DFT results

| Compound | Case | Theory | Remark | Axial hyperfine parameter b of ⁹¹Zr (defined by A∥ = a + 2b) [MHz] |
|---|---|---|---|---|
| monoclinic zirconium(IV) oxide | Ca substituting for Zr complexed with F substituting for O (CaZr–FO), charge 0, spin 1/2, on the O site with 3 Zr at a mean 2.09 Å, about C1 symmetry, nucleus: Zr with 7 O at 2.05 to 2.30 Å, 4.03 Å from the atom with the most spin | DD-PBE0 on HSE06 geometries | this charge is never the stable one; the isotropic part lacks core polarization | -3.99 |